Calculated properties

| formula | case | theory | remark | base-10 logarithm of the per-site reverse rate constant in s⁻¹ at 300 °C and unit coverages |
|---|---|---|---|---|
| the reaction O2* → 2 O* on Ru(10-15) precovered with 2.2 tmm per nm² | 1.35 nm² cell, tmm: trimethylenemethane | harmonic transition-state theory on optB88-vdW//rev-vdW-DF2 | the same calculation in rev-vdW-DF2 missed its lab check on clean surfaces' barriers; the layer rearranges into a lower form than its reference; counts from the reactant's rearranged layer; the search may have missed a lower arrangement of the layer; no saddle was found on the path | -17.4 |